Cs1 I1 O6 Ti1 (P312), -2% biaxial strain in the (0001) plane by r2SCAN+D3(BJ) -> static k value 9
Br4 Ca1 Tl2 (C2/m) by r2SCAN (remark: doubtful: the cells may differ in a second way, such as a distortion that only some of them made, so their differences needn't come from the stated change) -> static k value 13